Computed values

According to scalar-relativistic r2SCAN, an isolated neutral O–F atom pair (lowest state found, E_int/Vnn, with Vnn the nuclear repulsion energy) (remark: not checked against measurements) has a Coulomb screening factor for atoms 0.07 Å apart of 0.635, a Coulomb screening factor for atoms 0.1 Å apart of 0.540, a Coulomb screening factor for atoms 0.125 Å apart of 0.473, a Coulomb screening factor for atoms 0.15 Å apart of 0.417, a Coulomb screening factor for atoms 0.2 Å apart of 0.331 and a Coulomb screening factor for atoms 0.25 Å apart of 0.272. According to scalar-relativistic r2SCAN, an isolated neutral Sc–As atom pair (lowest state found, E_int/Vnn, with Vnn the nuclear repulsion energy) (remark: not checked against measurements) has a Coulomb screening factor for atoms 1.2 Å apart of 0.00547, a Coulomb screening factor for atoms 1.3 Å apart of 0.00383, a Coulomb screening factor for atoms 1.4 Å apart of 0.00265, a Coulomb screening factor for atoms 1.5 Å apart of 0.00175, a Coulomb screening factor for atoms 1.6 Å apart of 0.00107 and a Coulomb screening factor for atoms 1.8 Å apart of 0.000139. At the scalar-relativistic r2SCAN level, an isolated neutral Mg–Ge atom pair (lowest state found, E_int/Vnn, with Vnn the nuclear repulsion energy) (remark: not checked against measurements) shows a Coulomb screening factor for atoms 0.2 Å apart of 0.266, a Coulomb screening factor for atoms 0.25 Å apart of 0.210, a Coulomb screening factor for atoms 0.3 Å apart of 0.165, a Coulomb screening factor for atoms 0.35 Å apart of 0.131, a Coulomb screening factor for atoms 0.4 Å apart of 0.104 and a Coulomb screening factor for atoms 0.45 Å apart of 0.0843. According to scalar-relativistic r2SCAN, an isolated pair of neutral Y and Sb atoms (lowest electronic state found, the interaction energy over the bare nuclei's repulsion) (remark: not checked against measurements) has a Coulomb screening factor for atoms 1.3 Å apart of 0.00347, a Coulomb screening factor for atoms 1.4 Å apart of 0.00255, a Coulomb screening factor for atoms 1.5 Å apart of 0.00186, a Coulomb screening factor for atoms 1.6 Å apart of 0.00135, a Coulomb screening factor for atoms 1.8 Å apart of 0.000658 and a Coulomb screening factor for atoms 2 Å apart of 0.000228. According to scalar-relativistic r2SCAN, a single gas-phase pair of neutral V atoms (lowest state found, E_int/Vnn, with Vnn the nuclear repulsion energy) (remark: not checked against measurements) has a Coulomb screening factor for atoms 0.2 Å apart of 0.261, a Coulomb screening factor for atoms 0.25 Å apart of 0.203, a Coulomb screening factor for atoms 0.3 Å apart of 0.157, a Coulomb screening factor for atoms 0.35 Å apart of 0.122, a Coulomb screening factor for atoms 0.4 Å apart of 0.0972 and a Coulomb screening factor for atoms 0.45 Å apart of 0.0792. At the scalar-relativistic r2SCAN level, an isolated neutral Ge–In atom pair (lowest state found, E_int/Vnn, with Vnn the nuclear repulsion energy) (remark: not checked against measurements) shows a Coulomb screening factor for atoms 2.4 Å apart of -0.000231. According to scalar-relativistic r2SCAN, an isolated neutral Be–C atom pair (lowest state found, E_int/Vnn, with Vnn the nuclear repulsion energy) (remark: not checked against measurements) has a Coulomb screening factor for atoms 0.6 Å apart of 0.0832, a Coulomb screening factor for atoms 0.7 Å apart of 0.0634, a Coulomb screening factor for atoms 0.8 Å apart of 0.0473, a Coulomb screening factor for atoms 0.9 Å apart of 0.0334, a Coulomb screening factor for atoms 1 Å apart of 0.0223 and a Coulomb screening factor for atoms 1.1 Å apart of 0.0112. At the scalar-relativistic r2SCAN level, an isolated pair of neutral Ti and Nb atoms (lowest electronic state found, the interaction energy over the bare nuclei's repulsion) (remark: not checked against measurements) shows a Coulomb screening factor for atoms 0.6 Å apart of 0.0406, a Coulomb screening factor for atoms 0.7 Å apart of 0.0281 and a Coulomb screening factor for atoms 0.8 Å apart of 0.0187. At the scalar-relativistic r2SCAN level, an isolated neutral Pt–Pb atom pair (lowest state found, E_int/Vnn, with Vnn the nuclear repulsion energy) (remark: not checked against measurements; lacks spin-orbit coupling, which matters here) shows a Coulomb screening factor for atoms 2 Å apart of -1.54e-05 and a Coulomb screening factor for atoms 2.2 Å apart of -8.37e-05. According to scalar-relativistic r2SCAN, an isolated pair of neutral Si and Ti atoms (lowest electronic state found, the interaction energy over the bare nuclei's repulsion) (remark: not checked against measurements; r2SCAN's free Ti atom has a configuration that isn't the lowest in CCSD(T)) has a Coulomb screening factor for atoms 1.4 Å apart of 0.00332, a Coulomb screening factor for atoms 1.5 Å apart of 0.00207, a Coulomb screening factor for atoms 1.6 Å apart of 0.00112, a Coulomb screening factor for atoms 1.8 Å apart of -9.53e-05 and a Coulomb screening factor for atoms 2 Å apart of -0.000683. According to scalar-relativistic r2SCAN, an isolated neutral Os–Bi atom pair (lowest state found, E_int/Vnn, with Vnn the nuclear repulsion energy) (remark: not checked against measurements; lacks spin-orbit coupling, which matters here) has a Coulomb screening factor for atoms 2 Å apart of 2.81e-05, a Coulomb screening factor for atoms 2.2 Å apart of -3.93e-05 and a Coulomb screening factor for atoms 2.4 Å apart of -6.28e-05. At the scalar-relativistic r2SCAN level, an isolated neutral Cu–Lu atom pair (lowest state found, E_int/Vnn, with Vnn the nuclear repulsion energy) (remark: not checked against measurements) shows a Coulomb screening factor for atoms 0.8 Å apart of 0.0107, a Coulomb screening factor for atoms 0.9 Å apart of 0.00699, a Coulomb screening factor for atoms 1 Å apart of 0.00466, a Coulomb screening factor for atoms 1.1 Å apart of 0.00313, a Coulomb screening factor for atoms 1.2 Å apart of 0.00208 and a Coulomb screening factor for atoms 1.3 Å apart of 0.00138. At the scalar-relativistic r2SCAN level, an isolated neutral Ti–Xe atom pair (lowest state found, E_int/Vnn, with Vnn the nuclear repulsion energy) (remark: not checked against measurements) shows a Coulomb screening factor for atoms 0.6 Å apart of 0.0381, a Coulomb screening factor for atoms 0.7 Å apart of 0.0264, a Coulomb screening factor for atoms 0.8 Å apart of 0.0192 and a Coulomb screening factor for atoms 0.9 Å apart of 0.0145. According to scalar-relativistic r2SCAN, an isolated neutral B–K atom pair (lowest state found, E_int/Vnn, with Vnn the nuclear repulsion energy) (remark: not checked against measurements) has a Coulomb screening factor for atoms 1.3 Å apart of 0.00786, a Coulomb screening factor for atoms 1.4 Å apart of 0.00591, a Coulomb screening factor for atoms 1.5 Å apart of 0.00442, a Coulomb screening factor for atoms 1.6 Å apart of 0.00322, a Coulomb screening factor for atoms 1.8 Å apart of 0.00133 and a Coulomb screening factor for atoms 2 Å apart of -7.68e-05. According to scalar-relativistic r2SCAN, an isolated neutral Ga–Lu atom pair (lowest state found, E_int/Vnn, with Vnn the nuclear repulsion energy) (remark: not checked against measurements) has a Coulomb screening factor for atoms 1.4 Å apart of 0.00126, a Coulomb screening factor for atoms 1.5 Å apart of 0.000893, a Coulomb screening factor for atoms 1.6 Å apart of 0.000628, a Coulomb screening factor for atoms 1.8 Å apart of 0.000294, a Coulomb screening factor for atoms 2 Å apart of 9.41e-05 and a Coulomb screening factor for atoms 2.2 Å apart of -3.52e-05. At the scalar-relativistic r2SCAN level, a single gas-phase pair of neutral Mn atoms (lowest state found, E_int/Vnn, with Vnn the nuclear repulsion energy) (remark: not checked against measurements) shows a Coulomb screening factor for atoms 0.2 Å apart of 0.255, a Coulomb screening factor for atoms 0.25 Å apart of 0.193, a Coulomb screening factor for atoms 0.3 Å apart of 0.148, a Coulomb screening factor for atoms 0.35 Å apart of 0.117, a Coulomb screening factor for atoms 0.4 Å apart of 0.0943 and a Coulomb screening factor for atoms 0.45 Å apart of 0.0768.